SiBr₂N(CH₃)₂(ads) → SiBrN(CH₃)₂(ads) + Br(ads) on C54-TiSi₂(131) (Si/Ti termination, a < b < c) was studied in harmonic transition-state theory on RPBE//rev-vdW-DF2 (remark: a bond is so stretched that an adsorbate may be little more than its pieces; the path may not begin at the reactant's pose), where its log10 of the rate constant of the forward reaction in s⁻¹ at 200 °C equals 9.2, its log10 of the rate constant of the forward reaction in s⁻¹ at 300 °C equals 9.5 and its log10 of the rate constant of the forward reaction in s⁻¹ at 400 °C equals 9.7.